Computed values

- Si₅GeN₈ (Pm, No. 6): PBE calculated minimum direct band gap 4.239 eV
- BiNbC₂ (P3m1, No. 156): PBE+D3(BJ) DOS within ~0.2 eV of EF 0.428 states/eV per atom